Computed values

Zn7S6Se (R3m), neutral S vacancy (site 6 of 6), 42-atom cell, from the pure elements
functional: HSE
remark: doubtful: it includes the strain energy of another functional's geometry
formation energy E_f: 3.76 eV

V-Cr compound V₃Cr (No. 123)
functional: r²SCAN
DOS within ~0.2 eV of EF: 1.410 states/eV per atom
mean Fermi speed: 3.678 10⁵ m/s

ordered Hf₀.₅Ti₀.₅N (No. 59), (010) slab, film thickness 6.6 Å
functional: WC
work function: 2.34 eV

Al2B5N7 (R3m), C substituting for N (site 4 of 7), 3.57% C
functional: HSE
remark: doubtful: the moment doesn't fit the electron count, so bands are partly filled on this k-mesh
theoretical widest band gap in the vicinity of the Fermi level: 3.511 eV
theoretical electronic gap between occupied and empty levels: 0.000 eV
net spin magnetic moment per cell: 0.555 μB
maximum site-projected spin moment: 0.073 μB

ZnAgCuSiS₄ (No. 82)
functional: HSE
theoretical band gap: 2.87 eV

Ni-Pt-Ag-Cu compound Ni₂PtAgCu₄ (No. 25)
functional: SevenNet-l3i5 (machine-learned potential)
isotropic shear modulus μ (Hill approximation): 44.83 GPa
Young's modulus (Voigt–Reuss–Hill average): 122.3 GPa
highest Γ-point phonon frequency of the simulation cell: 247.2 cm-1
ΔE_mix vs. Pmm2 Ni₃AgCu₄ and Pmm2 Pt₃AgCu₄: 4.406 meV/atom
isotropic Poisson ratio (VRH): 0.364
polycrystalline longitudinal sound velocity: 4.384 km/s

Sc-Ag-Zn compound ScAg₂Zn (No. 63), (001) slab, film thickness 9.2 Å
functional: r²SCAN
work function: 4.21 eV

corundum-type V₂O₃ (No. 167)
functional: r²SCAN
DOS within ~0.4 eV of EF: 0.483 states/eV per atom
spin polarization P close to the Fermi level: 99.31 %
maximum site-projected spin moment: 1.903 μB
expt.: ordered moment 1.2 μB (for V)

silver selenide Ag₅Se₄ (No. 87), (101) slab, film thickness 11.8 Å
functional: vdW-DF-C09
DOS within ~0.2 eV of EF: 0.395 states/eV per atom

Pt-Pd-Ni compound PtPdNi₂ (No. 160)
functional: GGA-PBEsol
cell volume per atom: 12.9 A^3/atom

Hf3Si2 (P4/mbm)
functional: rev-vdW-DF2
DOS within ~0.4 eV of EF: 0.638 states/eV per atom

Co-Pt-Ni compound Co₂Pt₆Ni (No. 69), (010) slab, film thickness 5.6 Å
functional: r²SCAN
work function: 5.27 eV

Y-Cu-Ga compound YCu₄Ga (No. 65), neutral antisite gallium on the copper sublattice (8-fold site), 36-atom cell, μi = μi(pure element)
functional: GGA-PBEsol
formation energy E_f: -0.53 eV

Ca3Sc3ZnS8 (R-3m), neutral S interstitial, 60-atom cell, from the pure elements
functional: HSE
remark: doubtful: it includes the strain energy of another functional's geometry
formation energy E_f: 1.37 eV

Sc-Ru-In compound Sc₂Ru₃In (No. 65), (100) slab, film thickness 4.4 Å
functional: GGA-PBEsol
work function: 3.91 eV

scandium platinum zinc silicide Sc₃PtZn₃Si₂ (No. 189), (10-10) slab, film thickness 5.6 Å
functional: r²SCAN
⟨dNN⟩: 2.583 Å
film thickness (nucleus to nucleus): 4.490 Å
shortest interatomic distance d_min: 2.495 Å